DFT results

| compound | symmetry | system | theory | result |
|---|---|---|---|---|
| WMoO6 | Amm2 | (001) biaxial strain, ε∥ = +2%, ε⊥ = 0 | HSE06@PBE | theoretical lowest direct band-gap energy E_dir 2.989 eV |
| Si3Ge3N8 | Pm | (010) in-plane biaxial strain of +1.5% | MACE-MPA-0+D3(BJ) (machine-learned potential) | energy relative to the unstrained structure 7.343 meV per atom; ⟨σ∥⟩ (tension positive) 6.700 GPa |
| ScTaO4 | I-4m2 | - | PBE0 | theoretical bandgap energy 4.91 eV |
| BeHg3Zn2S6 | Cm | - | r2SCAN meta-GGA | ΔEf -0.54 eV per atom |
| BaZrO2 | R3m | -3% [0001] uniaxial strain, lateral dimensions fixed | rev-vdW-DF2 | ⟨vF⟩ 2.048 10⁵ m/s; energy relative to the unstrained structure 6.118 meV per atom; uniaxial tensile stress (negative in compression) -3.078 GPa |
| Na4H3F | P4/mmm | sheared by +1.5% between the [110] and [001] axes | SevenNet-l3i5 (machine-learned potential) | energy relative to the unstrained structure 0.183 meV per atom; τ 0.282 GPa |
| RbAu3Se2 | P-3m1 | (0001) in-plane biaxial strain of +3.6% | LDA+SOC | harmonic average of the effective mass of holes over crystal directions 0.453 m_e |
| PbHfO2S | P4/mmm | - | DFT (PBE) | length of lattice vector a 4.136 Å; c 5.206 Å; mass density 8.385 g/cc; mean nearest-neighbor separation 2.346 Å; d_min(S–first shell) 2.603 Å; maximum first-shell bond length around sulfur 2.925 Å |